DFT results

crystal, system, theory, remark, thermodynamic threshold energy at 0 K [eV]
the gas-phase dissociative electron attachment e⁻ + MoCl(NCMe)2 → MoCl(NCMe)⁻ + MeCN, NCMe: acetonitrile, ωB97M-V//ωB97X-D3(BJ), not checked against measurements; spin-contaminated, -0.35
gas-phase dissociative electron attachment e⁻ + RuMeF2 → RuF2 + CH3⁻, -, ωB97M-V//ωB97X-D3(BJ), not checked against measurements, 1.92
Cl⁻ + SiCl3⁺ ion-pair channel of gas-phase SiCl4 under electron impact, -, ωB97M-V//ωB97X-D3(BJ), not checked against measurements, 8.91
gas-phase dissociative ionization e⁻ + InH2Me → InH2⁺ + CH3 + 2 e⁻, -, r2SCAN-D4//ωB97X-D3(BJ), not checked against measurements, 9.26
gas-phase dissociative ionization e⁻ + MoCpMe → MoMe⁺ + Cp + 2 e⁻, -, r2SCAN-D4//ωB97X-D3(BJ), not checked against measurements, 10.52
gas-phase dissociative ionization e⁻ + ZrCp2Me2 → ZrCp2Me⁺ + CH3 + 2 e⁻, -, r2SCAN-D4//ωB97X-D3(BJ), not checked against measurements, 8.17
the gas-phase dissociative ionization e⁻ + NiCl2(NCMe) → NiCl(NCMe) + Cl⁺ + 2 e⁻, NCMe: acetonitrile, PBE0-D3(BJ)//ωB97X-D3(BJ), not checked against measurements; the double hybrid and the other functionals disagree, 15.98
gas-phase dissociative ionization e⁻ + Si(vinyl)F2 → SiF2⁺ + C2H3 + 2 e⁻, -, CCSD(T)//ωB97X-D3(BJ), not checked against measurements, 12.83
the gas-phase dissociative ionization e⁻ + TiCl3(NHtBu) → TiCl3 + NHtBu⁺ (rearranged) + 2 e⁻, -, B2GP-PLYP-D3(BJ)//ωB97X-D3(BJ), not checked against measurements, 8.53
gas-phase ion-pair formation e⁻ + AlH(NHtBu) → Al(NHtBu)⁺ + H⁻ + e⁻, -, CCSD(T)//ωB97X-D3(BJ), not checked against measurements, 8.93
gas-phase dissociative ionization e⁻ + Fe(CO)4(NCMe) → Fe(CO)3(NCMe)⁺ + CO + 2 e⁻, NCMe: acetonitrile, ωB97M-V//ωB97X-D3(BJ), not checked against measurements; far from the other functionals; the double hybrid and the other functionals disagree; a ground state's spin is unsure, 6.79
O⁺ fragment ion production via e⁻ + CrO2(OH)2 → CrO(OH)2 + O⁺ + 2e⁻ in the gas phase, -, r2SCAN-D4//ωB97X-D3(BJ), not checked against measurements; the double hybrid and the other functionals disagree, 18.83
electron-impact fragmentation of W(CO)3(N2) gas into the anion W(CO)2(N2)⁻ and the cation CO⁺, -, PBE0-D3(BJ)//ωB97X-D3(BJ), not checked against measurements, 14.80
gas-phase dissociative electron attachment e⁻ + PdMe → Pd + CH3⁻, -, CCSD(T)//ωB97X-D3(BJ), not checked against measurements, 1.85
SiH⁺ + OH⁻ channel in the electron-impact ion-pair dissociation of gas-phase SiH(OH), -, PBE0-D3(BJ)//ωB97X-D3(BJ), not checked against measurements, 11.45
gas-phase dissociative ionization e⁻ + MoCp(CO)2 → Mo(CO)2 + Cp⁺ + 2 e⁻, -, ωB97M-V//ωB97X-D3(BJ), not checked against measurements; a ground state's spin is unsure, 12.80
gas-phase dissociative electron attachment e⁻ + IrMeCl → IrMe⁻ + Cl, -, B2GP-PLYP-D3(BJ)//ωB97X-D3(BJ), not checked against measurements; a ground state's spin is unsure; spin-contaminated, 2.25
the gas-phase dissociative ionization e⁻ + Nb(O)H3 → NbH3⁺ + O + 2 e⁻, -, PBE0-D3(BJ)//ωB97X-D3(BJ), not checked against measurements, 15.77
the gas-phase dissociative ionization e⁻ + RuMe2 → RuMe + CH3⁺ + 2 e⁻, -, B2GP-PLYP-D3(BJ)//ωB97X-D3(BJ), not checked against measurements, 12.07
gas-phase EI fragmentation pathway MoO2(NH2) + e⁻ → [MoO2]⁺ + NH2 + 2e⁻, -, B2GP-PLYP-D3(BJ)//ωB97X-D3(BJ), not checked against measurements; spin-contaminated, 12.83
gas-phase ion-pair formation e⁻ + SiF(OMe) → Si(OMe)⁺ + F⁻ + e⁻, -, CCSD(T)//ωB97X-D3(BJ), not checked against measurements, 9.39
the gas-phase ion-pair formation e⁻ + Sb(OMe)2 → Sb(OMe)⁻ + OCH3⁺ (rearranged) + e⁻, -, PBE0-D3(BJ)//ωB97X-D3(BJ), not checked against measurements, 8.93
Cl⁻ + WO2Cl⁺ ion-pair channel of gas-phase WO2Cl2 under electron impact, -, r2SCAN-D4//ωB97X-D3(BJ), not checked against measurements, 10.58
gas-phase reaction e + MgCl(SH) → SH⁺ + MgCl + 2e, -, ωB97M-V//ωB97X-D3(BJ), not checked against measurements, 13.98